Bi1 Cs1 F6 Rb2 (No. 146) / PBEsol / elastic stiffness constant C$_{33}$ 21.72 GPa / elastic stiffness constant C$_{44}$ 9.07 GPa / Voigt-Reuss-Hill Poisson ratio ν$_{VRH}$ 0.342 / polycrystalline P-wave velocity 2.761 km s⁻¹ / transverse elastic wave velocity in the polycrystal 1.354 km s⁻¹ / Debye temperature (elastic) 158.3 K
Te2 Zr3 (No. 139) / rVV10 / elastic stiffness constant C$_{33}$ 49.53 GPa / elastic stiffness constant C$_{44}$ 20.16 GPa / Voigt-Reuss-Hill Poisson ratio ν$_{VRH}$ 0.232
ordered LuNiGe$_{0.5}$Si$_{0.5}$ (No. 187) / PBEsol / elastic stiffness constant C$_{33}$ 118.2 GPa / elastic stiffness constant C$_{44}$ 76.54 GPa / unscreened plasma energy averaged over polarisation directions 5.015 eV / Drude ħω_p (ab-plane component) 4.131 eV / ħω_p,c 6.428 eV / orientationally averaged ρλ figure of merit 10.82 10⁻¹⁶ Ω m²
ordered Hf$_{0.5}$Ti$_{0.5}$As$_{0.5}$P$_{0.5}$ (No. 186) / PBEsol / elastic stiffness constant C$_{33}$ 248.0 GPa / elastic stiffness constant C$_{44}$ 139.7 GPa / Voigt-Reuss-Hill Poisson ratio ν$_{VRH}$ 0.239 / polycrystalline P-wave velocity 5.690 km s⁻¹ / transverse elastic wave velocity in the polycrystal 3.333 km s⁻¹ / Debye temperature (elastic) 427.7 K
Ir1 Ni1 Si4 (No. 166) / PBEsol / elastic stiffness constant C$_{33}$ 276.8 GPa / elastic stiffness constant C$_{44}$ 45.44 GPa / Voigt-Reuss-Hill Poisson ratio ν$_{VRH}$ 0.382 / polycrystalline P-wave velocity 5.784 km s⁻¹ / transverse elastic wave velocity in the polycrystal 2.526 km s⁻¹ / Debye temperature (elastic) 350.4 K
Ti2RhPtSi2 (P-6m2) / r²SCAN / elastic stiffness constant C$_{33}$ 243.5 GPa / elastic stiffness constant C$_{44}$ 44.53 GPa / Voigt-Reuss-Hill Poisson ratio ν$_{VRH}$ 0.351 / polycrystalline P-wave velocity 5.730 km s⁻¹ / transverse elastic wave velocity in the polycrystal 2.742 km s⁻¹ / Debye temperature (elastic) 378.6 K
O6 Sc2 Sr1 Ti1 (No. 164) / PBEsol / elastic stiffness constant C$_{33}$ 250.8 GPa / elastic stiffness constant C$_{44}$ 40.48 GPa / Voigt-Reuss-Hill Poisson ratio ν$_{VRH}$ 0.377 / polycrystalline P-wave velocity 7.019 km s⁻¹ / transverse elastic wave velocity in the polycrystal 3.121 km s⁻¹ / Debye temperature (elastic) 447.6 K
Pt1 Rh2 V3 (No. 123) / PBEsol / elastic stiffness constant C$_{33}$ 426.1 GPa / elastic stiffness constant C$_{44}$ 147.3 GPa / unscreened plasma energy averaged over polarisation directions 6.260 eV / Drude ħω_p (ab-plane component) 6.480 eV / orientationally averaged ρλ figure of merit 5.815 10⁻¹⁶ Ω m² / basal-plane resistivity scaling figure of merit (ρ$_{0λ}$) 5.229 10⁻¹⁶ Ω m²